Calculated properties

According to DFT (PBEsol), RuCoNi in Cm has a density of states within about 0.2 eV of the Fermi energy of 1.300 states/eV per atom, a spin polarization near the Fermi level of -13.27 % and a highest spin magnetic moment among all atomic sites of 1.380 μB.
According to DFT (PBE), MnCoAl2 in P4/mmm has a density of states within about 0.2 eV of the Fermi energy of 0.637 states/eV per atom, a Fermi velocity averaged over the Fermi surface of 2.994 10⁵ m/s, a spin polarization near the Fermi level of -66.39 % and a highest spin magnetic moment among all atomic sites of 1.834 μB.
According to DFT (LDA), Li2PdIn in F-43m (on the lattice of Li2PdAl) has a density of states within about 0.2 eV of the Fermi energy of 0.332 states/eV per atom and a Fermi velocity averaged over the Fermi surface of 9.548 10⁵ m/s.
According to DFT (PBEsol), RuCoAl2 in I4/mmm has a density of states within about 0.2 eV of the Fermi energy of 0.513 states/eV per atom.
At the DFT (r2SCAN) level, Nb in Im-3m shows a density of states within about 0.2 eV of the Fermi energy of 1.470 states/eV per atom and a Fermi velocity averaged over the Fermi surface of 5.742 10⁵ m/s.
At the DFT (PBEsol) level, rock salt LaSe in Fm-3m (under 6 GPa pressure) shows a density of states within about 0.2 eV of the Fermi energy of 0.536 states/eV per atom and a Fermi velocity averaged over the Fermi surface of 7.504 10⁵ m/s.
According to PW91, ZrWC in P3m1 has a density of states within about 0.2 eV of the Fermi energy of 0.522 states/eV per atom and a Fermi velocity averaged over the Fermi surface of 2.043 10⁵ m/s.
According to AM05, CuInAl in F-43m has a density of states within about 0.2 eV of the Fermi energy of 0.324 states/eV per atom and a Fermi velocity averaged over the Fermi surface of 11.72 10⁵ m/s.
At the DFT (PBE) level, CoNiSi2 in Pmm2 shows a density of states within about 0.2 eV of the Fermi energy of 0.367 states/eV per atom, a Fermi velocity averaged over the Fermi surface of 3.970 10⁵ m/s, a spin polarization near the Fermi level of -25.69 % and a highest spin magnetic moment among all atomic sites of 0.341 μB.
At the DFT (PBEsol) level, AgMg4As3 in P-6m2 shows a density of states within about 0.2 eV of the Fermi energy of 0.258 states/eV per atom.
At the DFT (PBEsol) level, HfNbC2 in P4/mmm (in the TaNbC2 lattice) shows a density of states within about 0.2 eV of the Fermi energy of 0.289 states/eV per atom and a Fermi velocity averaged over the Fermi surface of 7.148 10⁵ m/s.
At the DFT (PBEsol) level, MoTiTe4 in P4/mmm (-1.5% biaxial strain in the (001) plane) shows a density of states within about 0.2 eV of the Fermi energy of 1.173 states/eV per atom, a spin polarization near the Fermi level of -1.60 %, a highest spin magnetic moment among all atomic sites of 1.109 μB, a strain-induced change in total energy of 3.210 meV per atom and a mean in-plane stress (negative in compression) of -1.368 GPa.